First-principles data

compound; case; functional; remark; lg θ_eq for molecular adsorption at 250 °C, with no reactions considered
SiOCH model surface of methylated a-SiO2 (2.8 Si-CH3/nm², 1.4 OH/nm²); ethanethiol adsorbed, 1.45 nm² cell, gas at 10 Pa; transition-state theory on HSE06-D3(BJ)//r2SCAN+rVV10; "not checked against measurements; one patch of a glass that a learned potential made; the slab may have a lower form"; -5.8